First-principles data

r2SCAN+rVV10 gives amorphous tin-germanium-tellurium (12 at.% Sn, 22 at.% Ge and 66 at.% Te) (remark: a learned potential made the glass; this method failed its lab check; its conductivities tend to be low) a Allen-Feldman thermal conductivity at 300 K of 0.149 W/(m K) and a thermal diffusivity at 300 K of 0.124 mm²/s.